DFT results

[DFT (r2SCAN)] (010) VMn8Si2B9 surface (space group Cmcm, #63): E_surf = 1.80 J/m^2
[DFT (r2SCAN)] Sc4O5 (space group I4/m), (001) surface: E_surf = 1.10 J/m^2
[DFT (r2SCAN)] (01-15) ScNi3 surface (space group R-3m, #166): E_surf = 2.17 J/m^2
[DFT (r2SCAN)] (01-11) Li3AcAs2 surface (space group P-3m1, #164): E_surf = 0.59 J/m^2
[DFT (r2SCAN)] CaMg2Pt (space group Pnma), (011) surface: E_surf = 0.82 J/m^2
[DFT (r2SCAN)] Y2MoN4 (space group Pnma), (010) surface: E_surf = 1.32 J/m^2
[DFT (r2SCAN)] (102) ramsdellite titanium dioxide surface (space group Pnma, #62): E_surf = 0.72 J/m^2; vs experiment: TiO2 (rutile, P42/mnm): mean surface energy = 2.2 J/m² (anhydrous surface)
[DFT (r2SCAN)] (0001) Sc4N3H3 surface (space group P-3m1, #164): E_surf = 0.88 J/m^2
[DFT (r2SCAN)] Na14Li (space group P42/mnm), (110) surface: E_surf = 0.24 J/m^2
[r²SCAN+rVV10] CdBeSiS4 (space group I-4), (110) surface: E_surf = 0.78 J/m^2
[DFT (r2SCAN)] (061) SrRhAl4 surface (space group Cmcm, #63) (remark: perhaps lowered by a distortion): E_surf = 0.95 J/m^2
[DFT (r2SCAN)] Sc5Pd4Pt5ZnSn4 (space group I-4), (130) surface: E_surf = 1.35 J/m^2
[DFT-PBEsol] (10-12) Zr4SnB2N2 surface (space group P63mc, #186): E_surf = 2.20 J/m^2
[DFT (r2SCAN)] (102) defect chalcopyrite HgAl2S4 surface: E_surf = 0.62 J/m^2
[r²SCAN+rVV10] (113) TlInCl2 surface (space group Amm2, #38): E_surf = 0.26 J/m^2
[DFT-PBEsol] (311) CaF2-type nickel disilicide surface, treated as non-magnetic: E_surf = 1.52 J/m^2